Simulation summary

Task: estimate the r2SCAN-D4/SMD//B3LYP-D4 result for the aqueous oxidation of the Si-Si bond of SiF3-SiF3 (a cluster model of silicon) by H2O2 (3 further explicit waters, etchant at 1 mol/L, multistep oxidation) (remark: this method missed its lab check).
Answer: Gibbs free energy of TS5 (H transfer) relative to the separated reactants at 25 °C -3.1 kJ/mol, ΔG for forming the fifth intermediate, an adduct, from the separate reactants at 25 °C -5.9 kJ/mol, ΔG(isolated reactants → adduct IM6) at 25 °C -23.4 kJ/mol, Gibbs energy of the seventh transition state relative to the separated reactants (2 Si-O bonds form, Si-Si breaks, O-O breaks and H transfer, 25 °C) -42.0 kJ/mol and product-complex free energy at 25 °C, referenced to the free reactants -595.6 kJ/mol

Task: estimate the ωB97M-V/C-PCM//B3LYP-D4 result for the Si–N bond-breaking reaction between H3PO4 and Si(NH2)2F-NHSiH3 (silicon nitride in the cluster approximation) under aqueous conditions (6 additional explicit H₂O, etchant at 1 mol L⁻¹, associative reaction path) (remark: this method missed its lab check; in ωB97M-V/SMD it lies below a neighboring minimum, so is no barrier from that side).
Answer: Gibbs free energy of TS5 (H transfer) relative to the separated reactants at 25 °C -35.3 kJ/mol

Task: estimate the PBE0-D3(BJ)/SMD//B3LYP-D4 result for the aqueous cleavage of the Si-Sn bond of SiH2(OH)-SnH3 (a cluster model of SiGeSn) by HF2⁻ (3 further explicit waters, etchant at 1 mol/L, associative path) (remark: this method missed its lab check).
Answer: Gibbs energy at 25 °C of transition state 5 (2 hydrogen transfers) with respect to the infinitely separated reactants 14.6 kJ/mol and product-complex free energy at 25 °C, referenced to the free reactants -66.0 kJ/mol

Task: estimate the LC-ωPBE-D3(BJ)/SMD//B3LYP-D4 result for the aqueous PAA + HF oxidation of the Ge–Si bond of Ge(OH)3–SiH3, a SiGe cluster model (nonconcerted oxidation, 3 additional explicit H₂O, 1 M preformed etchant complex) (remark: this method missed its lab check; no saddle was found, so a constrained structure stands in for it).
Answer: Gibbs energy of the fifth transition state relative to the separated reactants (Si-O forms, 25 °C) 15.1 kJ/mol and Gibbs energy of the seventh transition state relative to the separated reactants (Si-F breaks and H transfer, 25 °C) 52.9 kJ/mol

Q: What does LC-ωPBE-D3(BJ)/SMD//B3LYP-D4 give for Cd–Se oxidation by Br2(aq) in CdSe modeled as the Cd(OH)(H2O)2-SeH cluster (3 more waters included explicitly, 1 mol dm⁻³ etchant, oxidation proceeds stepwise) (remark: this method missed its lab check; the vibrations don't confirm a saddle; includes the metal's uptake of water; the metal may hold too few waters)?
A: The relative free energy ΔG of the Cd–Se bond-breaking transition state TS5 at 25 °C (separated reactants taken as zero) is -100.8 kJ/mol.